Simulation summary

TiGd2PbO6 (Cmc21, no. 36) / r²SCAN / volume: 15.5 Å³/atom